We ran r2SCAN meta-GGA on an O vacancy near the interface of GeO2 on Ge(001) (0.6 Å into the amorphous GeO2 from interface 1, total charge 0, reaction: among the atoms of Ge-Ge + NH3, a step that breaks N-H and forms Ge-H) (remark: one path at one site in one model; a more direct path may be much lower; an end point may not be fully relaxed; not checked against measurements) and found that its E<sub>TS</sub> relative to neutral site + NH<sub>3</sub>(g) is -0.23 eV.